Ti$_4$SnSiC$_2$ in P$\bar{6}$m2 was studied in PET-OMat-S (machine-learned potential), where its formation energy per atom equals -0.78 eV per atom.

Ba2ZnAsBi in Cmc21 was studied in PBEsol, where its formation energy per atom equals -0.82 eV per atom.

Within r2SCAN, LaCu$_2$Ga in P6$_3$/mmc is found to have a formation energy per atom of -0.36 eV per atom.

InAlPAs in Cm was studied in PBEsol, where its formation energy per atom equals -0.33 eV per atom.

Within SevenNet-0 (machine-learned potential), Hf$_2$Co in I4/mcm is found to have a formation energy per atom of -0.34 eV per atom.

Within PET-MAD-S 1.6 (machine-learned potential), Hg$_2$BeSTe$_2$ in I$\bar{4}$m2 is found to have a formation energy per atom of -0.28 eV per atom.

Within OFR2, TaCrIrNi in Pmmm (remark: doubtful: it includes the strain energy of another functional's geometry) is found to have a formation energy per atom of -0.28 eV per atom.

CsCl-type plutonium monosulphide was studied in r2SCAN, where its formation energy per atom equals -2.03 eV per atom. Experiment gives PuS (Fm-3m) a formation enthalpy of -105 kcal/mol, or -2.2766 eV/atom (298 K).

Within PBEsol, HgRhF$_6$ in R$\bar{3}$ is found to have a formation energy per atom of -1.47 eV per atom.

Within PBEsol, Ti$_2$TaNi in Ama2 is found to have a formation energy per atom of -0.19 eV per atom.

Within PET-OMAD-S+D3(BJ) (machine-learned potential), Sr$_3$Ca$_3$As$_4$Bi$_2$ in P$\bar{6}$2m is found to have a formation energy per atom of -1.02 eV per atom.

NbMnFeGa in P-43m was studied in MACE-MPA-0 (machine-learned potential), where its formation energy per atom equals -0.23 eV per atom.

CdCuAs in I4$_1$md was studied in r2SCAN, where its formation energy per atom equals 0.07 eV per atom.

In3Ga4AlAs8 in Pm was studied in PET-OMAD-S (machine-learned potential), where its formation energy per atom equals -0.26 eV per atom.

AuAgSn$_4$ in Imma was studied in PBEsol, where its formation energy per atom equals -0.08 eV per atom.

Mn$_3$Ni$_2$ in P4/mmm was studied in BEEF-vdW (remark: doubtful: it includes the strain energy of another functional's geometry), where its formation energy per atom equals -0.02 eV per atom.